Computed values

PtPdNa2K2As4 in C2/m
functional: r²SCAN0
remark: doubtful: the k-points may have missed a band edge, or a crossing of bands
computed band gap E_g: 2.1 eV

AlBiO3 in Pcca
functional: GW (G0W0@r²SCAN)
computed band gap E_g: 3.7 eV

PtSSe in C2/m
functional: r²SCAN+D3(BJ)
computed band gap E_g: 0.3 eV

ZrHfCN in P3m1
functional: HSEsol
computed band gap E_g: 0.0 eV

MgAg2TiS4 in I-4
functional: DFT-HSE06
computed band gap E_g: 2.4 eV

HfCu2S3 in P21/m
functional: HSE12s+SOC
computed band gap E_g: 1.6 eV

In2SiS3 in P-1, freestanding sheet, 2 layers
functional: DFT (LDA)
computed band gap E_g: 1.9 eV

CuTiSb (001) surface in I4/mmm, 13.4 Å film
functional: DFT (LDA)
computed band gap E_g: 0.0 eV

Ga5PAs3Sb (11-20) surface in R3m, 6.1 Å film
functional: HISS
computed band gap E_g: 1.0 eV

SnZnCoRh (110) surface in F-43m, 6.4 Å film
functional: DFT-PBEsol
computed band gap E_g: 0.0 eV

PbCs2SbH (010) surface in P21/m, 13.9 Å film
functional: DFT-HSE06
remark: doubtful: the run may have ended in a false, metastable or unconverged electronic or spin state
computed band gap E_g: 1.0 eV

BiPbO2F (100) surface in P21/m, 12.3 Å film
functional: HISS
computed band gap E_g: 4.2 eV

CuUGe (11-20) surface in P-6m2, 4.1 Å film
functional: LDA+SOC
computed band gap E_g: 0.0 eV

Pt4S3Se3Te2 in Cm, sheet, 2 layers
functional: rVV10
computed band gap E_g: 0.0 eV

InIrZrMg in F-43m
functional: HSE12s
computed band gap E_g: 1.0 eV

AuNb (100) surface in Cmme, 5.4 Å film
functional: DFT-r2SCAN
computed band gap E_g: 0.0 eV

AlAg3, (11-20)-oriented slab, about 9 Å thick, with Au for the outermost Ag
functional: DFT-HSE06
computed band gap E_g: 0.0 eV

BiScTe3 in R3m
functional: SOGGA
computed band gap E_g: 0.8 eV

titanium monosilicide, (010)-oriented slab, about 8 Å thick, with Nb for the outermost Ti
functional: DFT-PBEsol
computed band gap E_g: 0.0 eV

Cu5Ni3 in Cmmm
functional: DFT-HSE06
computed band gap E_g: 0.0 eV

Sn3Pd4Mg2, (001)-oriented slab, about 9 Å thick ({0001} on the underlying hexagonal axes), with Pb for the outermost Sn
functional: DFT-HSE06
computed band gap E_g: 0.0 eV

Ru2ZrSi2 (100) surface in I4/mmm, 6.1 Å film
functional: DFT-HSE06
computed band gap E_g: 0.0 eV

Ag3Te (10-11) surface in P63/mmc, 10.6 Å film
functional: AM05
computed band gap E_g: 0.0 eV

HgZnS2 in Pmc21, (010) surface, 13.8 Å film
functional: DFT-HSE06
computed band gap E_g: 2.0 eV

Zn4Pd2Pt3 (10-10) surface in P-3m1, 11.1 Å film
functional: HISS
computed band gap E_g: 0.0 eV

Ni2Se3 (0001) surface in R-3c, 5.2 Å film
functional: DFT-HSE06
computed band gap E_g: 0.0 eV

Hf3Lu4O12 (010) surface in P-1, 12.1 Å film
functional: DFT-PBEsol
computed band gap E_g: 3.8 eV

Ga3B2P3Sb2 in R3m, (11-20) surface, 5.6 Å film
functional: DFT-HSE06
computed band gap E_g: 0.7 eV

PtK2H4 (100) surface in P42/mnm, 11.1 Å film
functional: DFT-r2SCAN
computed band gap E_g: 3.4 eV

niobium(III) oxide in R-3
functional: DFT-HSE06
computed band gap E_g: 0.6 eV

Zn4VTi (110) surface in P4/mmm, 9.6 Å film
functional: DFT-r2SCAN
remark: doubtful: the cell isn't fully relaxed
computed band gap E_g: 0.0 eV

Ni2Pd4Ge2Si (010) surface in Amm2, 21.7 Å film
functional: HISS
computed band gap E_g: 0.0 eV